compound; theory; result
Σ43 (335)[1-10] symmetric tilt grain boundary in rock-salt TaC; DFT-r2SCAN; distance from the center of the largest interstitial hole to the nearest nucleus 2.00 Å
the Σ53 (720)[001] symmetric tilt grain boundary in fcc Al; DFT-r2SCAN; distance from the center of the largest interstitial hole to the nearest nucleus 2.33 Å
asymmetric 38.8° grain boundary (-8 -11 10)/(16 -5 -2) (Σ95) in CsCl-type RuAl; DFT-r2SCAN; maximum interstitial hole radius, hole centre to nearest atom centre 2.19 Å
the Σ79 (10 7 3)[-111] symmetric tilt grain boundary in bcc W; DFT-r2SCAN; distance from the center of the largest interstitial hole to the nearest nucleus 2.17 Å